Calculated properties

Q: What does CCSD(T)//ωB97X-D3(BJ) give for gas-phase ligand exchange between Ga(CH3)3 and BBr3 to form Ga(CH3)2Br and BBr2CH3 (remark: not checked against measurements)?
A: The heat of reaction ΔH at 298 K is -107.3 kJ/mol.